4-layer MoS₂ vdW stack with AbA/BcB/CaC/AcA interlayer registry, sites lettered from the bottom, anions in capitals
functional: rev-vdW-DF2
remark: not checked against measurements
valence band maximum relative to the vacuum above: -5.584 eV
conduction band minimum relative to the vacuum above: -4.606 eV

a Se vacancy near the interface of amorphous HfO2 on monolayer WSe2, 1.6 Å into the monolayer WSe2 from interface 2, at a site bonded to 3 W
functional: HSE06+D3(BJ)
remark: one site in one model; this method missed its lab check
transition level above valence band of monolayer WSe2 (0/-1): 1.20 eV
transition level below conduction band of monolayer WSe2 (0/-1): 0.55 eV
transition level above valence band of amorphous HfO2 (0/-1): 3.49 eV
transition level below conduction band of amorphous HfO2 (0/-1): 2.06 eV
transition level above valence band of monolayer WSe2 (-1/-2): 1.73 eV
transition level below conduction band of monolayer WSe2 (-1/-2): 0.02 eV

the gas-phase dissociation Ni(CO)2 → Ni(CO) + CO
functional: r2SCAN-D4//ωB97X-D3(BJ)
remark: not checked against measurements
bond dissociation energy at 0 K: 2.28 eV

reaction AlH₂(a) → AlH(a) + H(a) on Al-terminated γ-TiAl(110)
functional: harmonic transition-state theory on rev-vdW-DF2
remark: this method missed its lab check on barriers; no saddle was found on the path
log10 of the forward rate constant in s⁻¹ (200 °C): 13.0
log10 of the forward rate constant in s⁻¹ (300 °C): 13.1
log10 of the forward rate constant in s⁻¹ (400 °C): 13.1
log10 of the backward rate constant in s⁻¹ (300 °C, per site at unit coverages): 7.9

protonolysis reaction AlF₃(g) + HI(g) → AlF₂I(g) + HF(g)
functional: ωB97M-V//ωB97X-D3(BJ)
Eckart tunneling factor at the highest transition state (100 °C): 1
Eckart tunneling factor at the highest transition state (200 °C): 1
Eckart tunneling factor at the highest transition state (300 °C): 1
Eckart tunneling factor at the highest transition state (400 °C): 1

amorphous In-Ga-Zn oxide (In:Ga:Zn = 5:1:3), O atom (bonded to 3 In; 3.38 Å from the defect) at an O vacancy (charge +2; the missing O was bonded to 3 In; nearest metals In at 2.3 Å, In at 2.6 Å, In at 2.6 Å, Zn at 2.9 Å and In at 2.9 Å)
functional: HSE06 on r2SCAN geometries
remark: such values missed their lab check; a learned potential made the glass
quadrupole coupling C_Q of ¹⁷O: 4.20 MHz

ionizing electron–TaCl₄(NC₄H₈) collision in the gas phase that yields the TaCl₄ cation, a neutral NC₄H₈ fragment and 2 free electrons, ligand: pyrrolidino
functional: ωB97M-V//ωB97X-D3(BJ)
remark: not checked against measurements
thermochemical threshold energy at 0 K: 10.50 eV

the reaction Ir(cod)(Cp)* → Ir(cyclo[CCH2CH2CHCHCH2CH2CH])(Cp)* + H* on Ir(111), cod: 1,5-cyclooctadiene
functional: harmonic transition-state theory on rev-vdW-DF2
remark: this method missed its lab check on barriers
log10 of the forward rate constant in s⁻¹ (200 °C): 9.7
log10 of the forward rate constant in s⁻¹ (300 °C): 10.1
log10 of the forward rate constant in s⁻¹ (400 °C): 10.4
log10 of the backward rate constant in s⁻¹ (300 °C, per site at unit coverages): -12.5
log10 of the reaction probability per collision from the gas (300 °C): 0.0